DFT results

According to harmonic transition-state theory on RPBE//rev-vdW-DF2, the formation of Ta(CH3OH)(CH3O)3(NH)* from Ta(CH3O)4(NH2)* on the N-terminated (10-11) facet of ε-phase TaN has a log10 of the backward rate constant in s⁻¹ (300 °C) of 7.5. According to DFT-r2SCAN, a N(O) center in rhombohedral perovskite lanthanum aluminium oxide (overall spin moment 2 μB when the defect charge is +1, 1 μB when it is 0) (remark: one charge is never the lowest (negative U); the spin is unsure; this method missed its lab check) has a transition level above valence band (+1/0) of 0.63 eV and a transition level below conduction band (+1/0) of 3.76 eV. At the r2SCAN on HSE06 geometries level, the Al(Mg)–V(Mg) complex in magnesium monoxide in #225 (charge +1, spin 1, about C2v symmetry, nucleus: Mg with 6 O at 2.04 to 2.15 Å, 2.15 Å from the atom with the most spin, mean of 4 alike) (remark: the isotropic part lacks core polarization) shows an isotropic ²⁵Mg hyperfine coupling a of 1.19 MHz and an axial ²⁵Mg hyperfine coupling b (A∥ = a + 2b) of -0.06 MHz. At the r2SCAN+rVV10 level, HfO2 in the antipolar Pbca structure with a cation-site Ce doping level of 6.25% (εxx = εyy = +1% referred to the polar phase's (001) plane, this phase's own lowest-energy orientation, one SQS realization, Hf30Ce2O64) shows an effective coordination number of Ce of 6.8, a mean bond length of Ce of 2.267 Å, an effective coordination number of Hf of 6.8, a mean bond length of Hf of 2.143 Å, an effective coordination number of O of 3.4 and a mean bond length of O of 2.147 Å. According to DFT-r2SCAN, interstitial O near the HfSiO4/Si(001) interface (7.1 Å into the amorphous HfSiO4 from interface 2, the lower (001) face of Si against HfSiO4, bonded to 1 Hf + 1 O at charge 0, bonded to 1 Hf + 1 Si at charge -2) (remark: one site in one model; shallow levels aren't counted) has a stable charge across the gap of Si of -2 e. At the ωB97M-V/SMD//B3LYP-D4 level, H3O⁺-accompanied HF cleavage of the Si-N bond of Si(NH2)2-NH in the Si(NH2)2NH(SiH2NH)3 ring (aq, silicon nitride cluster) (associative reaction path, 1 M etchant as a preformed complex, 3 added explicit waters) (remark: this method missed its lab check) shows a Gibbs energy of the third intermediate relative to the separated reactants (adduct, 25 °C) of -77.5 kJ/mol, a Gibbs energy of the fourth transition state relative to the separated reactants (Si-F forms, 25 °C) of -41.4 kJ/mol, a Gibbs energy of the fourth intermediate relative to the separated reactants (adduct, 25 °C) of -129.2 kJ/mol, a Gibbs energy of the fifth transition state relative to the separated reactants (Si-N breaks, 25 °C) of -85.9 kJ/mol and a Gibbs energy of the product complex relative to the separated reactants (25 °C) of -141.7 kJ/mol. According to PBEsol + non-self-consistent spin-orbit coupling on rescaled r2SCAN geometries, a free-standing 0.42 nm thick (110) film of OsAl in Pm-3m (2 atomic layers, 300 K, current along [001]) (remark: not checked against measurements) has a ballistic conductance per width (Fermi level shifted by -0.2 eV) of 7.94 G₀/nm, a ballistic conductance per width (Fermi level shifted by -0.1 eV) of 7.96 G₀/nm, a ballistic conductance per width (Fermi level shifted by +0.1 eV) of 7.48 G₀/nm and a ballistic conductance per width (Fermi level shifted by +0.2 eV) of 6.78 G₀/nm. According to r2SCAN + T-matrix and Boltzmann transport, an Al(i) center in c-elemental silicon (q = +2, S = 1/2, n_def = 1 × 10²⁰ cm⁻³, no scattering by free electrons or holes) (remark: this method missed its lab check on dopants that give free carriers; leaves out scattering by the defect's spin or reorientation) has a lattice thermal conductivity at 200 K of 176 W/(m K), a lattice thermal conductivity at 400 K of 81.4 W/(m K) and a lattice thermal conductivity at 600 K of 54.1 W/(m K). At the r2SCAN on r2SCAN+rVV10 geometries level, a free-standing (-111) film of 6 cation layers cut from monoclinic (P21/c) HfO2 (with 2 H2O taken up on each face, doped with 2 Gd for Hf and 1 O vacancy per 44 Å² cell, dopants in the middle layers) (remark: not checked against measurements; sensitive to the arrangement of H) shows a magnitude of the change on doping in the vacuum-level step of 0.56 eV. According to r2SCAN+rVV10 + harmonic transition-state theory on rescaled r2SCAN geometries and vibrations, Br(i) diffusion in ruthenium monosilicide in #221 (path involves Si kick-out, forming Br_Si) (remark: not checked against measurements; the small cell strains the interstitial, raising its energy; the small cell strains the saddle, raising its energy; one saddle of the network is mostly a move of host atoms, with an assumed prefactor; the barrier differs much at the rougher settings that chose the path; most of the impurity would be trapped at vacancies, so a measured diffusivity would be lower) has a log10 of the diffusivity in m²/s (100 °C) of -22.4, a log10 of the diffusivity in m²/s (400 °C) of -15.5, a log10 of the diffusivity in m²/s (800 °C) of -12.5, an activation energy of diffusion (Arrhenius slope at 400 °C) of 1.10 eV and a log10 of the diffusion prefactor D0 in m²/s (400 °C) of -7.2. According to PBE0-D3(BJ) on r2SCAN+rVV10 geometries, the reaction Zr-O + CH3OH → Zr-OCH3 + H-O of one molecule with one Zr-O bond in a-ZrO2 (one site chosen for a low-lying TS, d(Zr–O) = 2.01 Å, ∠Zr–O–Zr = 150°, 7 O on the attacked Zr, 2 Zr on the leaving O) (remark: a learned potential made the glass; the molecule falls apart with no barrier) has a calculated gap of the cell at Γ (in the product) of 5.95 eV. At the DFT-r2SCAN level, a recoil event initiated on the aluminum sublattice of aluminium arsenide in #216 (4-fold coordinated by As, 144 atoms in the cell, 0 K, knock-on direction ≈3° from [100] and 53° from an outward bond vector, As atom 4.3 Å ahead and 1.8 Å off that line, one run with recoil energy 24.8 eV) (remark: not checked against measurements) shows a potential energy over the perfect crystal's (at the trajectory's highest frame) of 17.44 eV. At the RPBE//rev-vdW-DF2 level, the reaction CH3I* → CH3* + I* on Pt(111) shows an activation barrier from the adsorbed reactant of 0.86 eV and an energy of the transition state relative to the gas-phase reactant of 0.60 eV. At the rev-vdW-DF2 level, Al(CH3)2Cl adsorbed on Al-terminated RuAl(100) precovered with 1.9 chd per nm² (1.61 nm² cell, chd: 1,3-cyclohexadiene) (remark: this method missed its lab check on clean surfaces; the clean surface's cell may differ in width) shows a change in adsorption energy from the clean surface (positive if weaker) of -0.05 eV. At the DFT-PBEsol level, Ru/anatase TiO2(101) (single adatom, bare surface) (remark: the same calculation in r2SCAN+rVV10 missed its lab check on barriers; it lies within the top layers, so is no ordinary adatom; assumes that the spin changes freely along the path) shows a hopping diffusion barrier in the easiest direction of 1.735 eV and a hopping diffusion barrier in the second easiest direction of 2.290 eV. At the DD-PBE0 on HSE06 geometries level, the Sc(Hf)–Y(Zr) complex in ordered Hf0.5Zr0.5O2 in #7 (polar orthorhombic phase, Hf and Zr in alternate (001) planes, charge -1, spin 1/2, about C1 symmetry, nucleus: Zr with 7 O at 1.99 to 2.27 Å, 3.13 Å from the atom with the most spin) (remark: this charge is never the stable one; the isotropic part is numerically unsure by about 3 MHz; the isotropic part lacks core polarization) shows an isotropic ⁹¹Zr hyperfine coupling a of 2.21 MHz. According to DFT-HSE06, O_i near the a-Al2O3/a-In3GaZn2O8 interface (2.9 Å inside amorphous Al2O3 from interface 2, 2×Al + 1×In bonding in charge state +2, 2×Al + 1×Zn in charge state -2) (remark: one site in one model; the defect moves or rebonds away from this site) has a net spin moment (charge state +1) of 1 μB, a length of the O atom's shortest bond, to Al (charge state +1) of 1.730 Å, an intrinsic atomic orbital (IAO) charge of the O atom (charge state +1) of -0.88 e and a largest Hirshfeld spin of one atom, on O (charge state +1) of 0.53 μB. At the DFT-r2SCAN level, an O atom (bonded to 3 Ga; 3.74 Å from the defect) at interstitial H (charge +1; as a hydroxyl; nearest metals Ga at 2.3 Å, Ga at 2.4 Å, Ga at 2.7 Å, Ga at 2.9 Å and Ga at 3.1 Å) in amorphous gallium-zinc oxide (5:1 Ga:Zn) (remark: such values missed their lab check; a learned potential made the glass) shows a quadrupole coupling C_Q of ¹⁷O of 5.53 MHz and a field-gradient asymmetry η of 0.55. At the DFT-PBEsol level, a single niobium adatom at the B-type step edge, with its triangular microfacet, on titanium (0001) (remark: the adatom is metastable, as it's lower once it enters or rearranges the surface; the program warned about an electronic state) shows an energy at the step's foot relative to the terrace of -1.274 eV. According to rev-vdW-DF2, the band of the symmetric C-H stretch of CH3 bonded to Si (3 modes per cell) at the reacting site before the step O-SiMe3* + TiCl4 → O-TiCl3* + SiMe3Cl (earlier: SiMe3(NMe2) binds at O-H and loses NMe2 as HNMe2) on hydroxylated α-Al2O3(0001), with 15.3 bridging OH per nm² (1.4 nm² cell) (remark: such values missed their lab check in r2SCAN+rVV10) has a harmonic wavenumber (intensity-weighted mean) of 2922 cm-1. According to rev-vdW-DF2, SiCl4 on CoSi2(111), Si termination, precovered with 3.4 (Cp) per nm² (1.49 nm² surface supercell) (remark: this method missed its lab check on clean surfaces; the search may have missed a lower arrangement of the layer) has an adsorption energy (negative if bound) of -0.42 eV. At the r2SCAN+rVV10 level, a surface W atom (bonded to 10 W, and to Cl and Sn of the adsorbate; 0.1 Å above the adsorbate-free surface's top heavy atom; one of 2 alike) beside reacted SnCl4 (split into Sn (on W) and 4 × Cl (on W)) on bare W(110) (coverage 0.88 per nm²) (remark: other products may be lower) shows a shortest bond length W-W of 2.66 Å, a longest bond length W-W of 3.27 Å, a bond length W-Cl (to the adsorbate) of 2.65 Å and a bond length W-Sn (to the adsorbate) of 2.83 Å. According to optB86b-vdW on r2SCAN geometries, Ir dissolved in trimolybdenum silicide in #223 (element-rich limits at μi = μi(pure element) or where a vacancy formation energy reaches zero, other compounds neglected) (remark: not checked against measurements) has an equilibrium activation energy of diffusion as an interstitial, from its most stable site (Mo-rich) of 7.14 eV and an equilibrium activation energy of diffusion as an interstitial, from its most stable site (Si-rich) of 6.47 eV. At the DFT-HSE06 level, a Sb(Zn) center in sphalerite zinc telluride (ground-state configuration in each charge state) (remark: not checked against measurements) shows an isotropic principal value of the elastic dipole (positive if it expands the crystal) (charge +2, Fermi level at the valence band top) of 9.2 eV.